Computed values

Task: estimate the r2SCAN result for Ni₄CdAs₂ (P4₂/mnm, no. 136).
Answer: formation energy -0.12 eV per atom

Task: estimate the r2SCAN result for KNaBi2O6 (R3).
Answer: formation energy -1.21 eV per atom